[MACE-MPA-0 (machine-learned potential)] ReK₂RbO₄ (I4̄): energy of formation = -1.8 eV per atom
[r2SCAN+rVV10] ZrTi2VN4 (F222), neutral N vacancy (next to 3 Ti, 1 V and 2 Zr), 32-atom cell: density of states within about 0.4 eV of the Fermi level = 0.376 states/eV per atom, spin polarisation near the Fermi level = -3.78 %, net spin moment of the cell = 1.496 μB, largest spin moment on one atom = 1.812 μB
[DFT (r2SCAN)] MgPd5Zn2 (I4/mmm), (100) surface, 10.2 Å film: density of states within about 0.2 eV of the Fermi level = 0.202 states/eV per atom
[DFT (PBEsol)] Bi₄Cd₃MgNa₂Rb₂ (Fmm2): energy of formation = -0.3 eV per atom
[rev-vdW-DF2] PdIrNb₂ (P4/mmm): calculated band gap = 0.0 eV
[DFT (r2SCAN)] radium telluride (RaTe) (Fm3̄m), (001) facet, 10.7-Å-thick slab: surface energy = 0.3 J/m²
[DFT (PBEsol)] YLaPS (R3m), Se substitutional on S (SeS), 1 in every 7 substituted: density of states within about 0.4 eV of the Fermi level = 0.351 states/eV per atom
[vdW-DF-C09] V3Cu (Cmmm), (010) surface, 7.8 Å film (remark: doubtful: it includes the strain energy of another functional's geometry): surface energy = 2.8 J/m²
[optB88-vdW] zinc germanate (Zn₂GeO₄) (R3̄), Al substitutional on Zn (AlZn) (site 1 of 2), 1 in every 12 substituted: calculated widest gap near the Fermi level = 2.172 eV, calculated gap between filled and empty levels = 0.000 eV [measured: undoped Zn2GeO4 (R-3): band gap = 4.68 eV]
[DFT (PBEsol)] Pd₂CeGe₂ (I4/mmm), neutral Ge vacancy defect (VGe), 25-atom supercell: density of states within about 0.4 eV of the Fermi level = 2.143 states/eV per atom, spin polarisation near the Fermi level = 41.07 %, net spin moment of the cell = 3.016 μB, largest spin moment on one atom = 0.558 μB
[MACE-MPA-0 (machine-learned potential)] GaZn₂Rh (P4/mmm), neutral Zn vacancy defect (VZn), supercell size: 32 atoms, reference: pure elements: defect formation energy = 0.4 eV
[DFT (PBEsol)] AuPd₆Sb₂ (C2/m), (010) facet, 4.1-Å-thick slab: surface energy = 1.3 J/m²
[AM05] B2 AlPd (Pm3̄m): density of states within about 0.4 eV of the Fermi level = 0.340 states/eV per atom
[hybrid DFT (HSE06)] Ba3Lu2O6 (I4/mmm), (101) surface, 12.6 Å film: calculated band gap = 3.9 eV
[DFT (r2SCAN)] Zn₃Cd₂MgS₆ (P3m1), Cl substitutional on S (ClS) (site 3 of 6), 1 in every 24 substituted (remark: doubtful: the moment doesn't fit the electron count, so bands are partly filled on this k-mesh): net spin moment of the cell = 0.555 μB, largest spin moment on one atom = 0.020 μB
[HSE06+D3(BJ)] W₃TaS₇Te (P1), I substitutional on S (IS) (site 3 of 7), 1 in every 14 substituted: density of states within about 0.4 eV of the Fermi level = 0.138 states/eV per atom
[hybrid DFT (HSE06)] Ga3AlAs4 (R3m), neutral Ga vacancy (site 6 of 6), 48-atom cell, from the pure elements (remark: doubtful: it includes the strain energy of another functional's geometry): defect formation energy = 4.3 eV
[SevenNet-0 (machine-learned potential)] Zn₂CuSr₂Sb₃ (P6₃/mmc), neutral Zn-on-Cu antisite defect (ZnCu), supercell size: 48 atoms, reference: pure elements: defect formation energy = 0.0 eV
[BLYP] Bi₂Zn₂Ba (I4/mmm), (100) facet, 10.0-Å-thick slab: density of states within about 0.2 eV of the Fermi level = 0.188 states/eV per atom
[hybrid DFT (HSE06)] NiPt₂Ti₃Si₃ (Imm2), (010) facet, 12.2-Å-thick slab: calculated band gap = 0.6 eV
[DFT (r2SCAN)] Ni₇Sc (P6̄m2), Fe substitutional on Ni (FeNi) (site 3 of 3), 1 in every 21 substituted: density of states within about 0.4 eV of the Fermi level = 0.984 states/eV per atom, spin polarisation near the Fermi level = -64.77 %, net spin moment of the cell = 12.49 μB, largest spin moment on one atom = 3.108 μB
[DFT (PBEsol)] Zr₆PS₉Te₂, two-dimensional (2D) nanosheet, near configuration (remark: doubtful): interaction energy of the pair (negative for attraction) = -0.509 eV
[DFT (r2SCAN)] AlZn₃Ca (I4mm), In substitutional on Zn (InZn) (4-fold site), 1 in every 15 substituted: lattice constant a = 4.227 Å, lattice constant c = 10.87 Å, mean distance from the doped site to its 4 nearest neighbours = 2.691 Å, change in volume per atom = 2.014 %
[vdW-DF-cx] AlSr₃O (Pm3̄m): Poisson's ratio (Hill average) = 0.249, longitudinal speed of sound in a polycrystal = 4.530 km/s, transverse speed of sound in a polycrystal = 2.618 km/s, elastic Debye temperature = 288.5 K